Simulation summary

Within r²SCAN, NiMnSe<sub>2</sub> (space group R3m, rhombohedral) is found to have a volume of 21.9 Å³/atom.
KLiMn<sub>2</sub>P<sub>2</sub> (space group P4/nmm, tetragonal) was studied in r²SCAN, where its largest atomic moment equals 3.86 μB, its magnetisation equals 0.00 T and its lead of parallel spins over the best other order equals -491 meV per magnetic atom.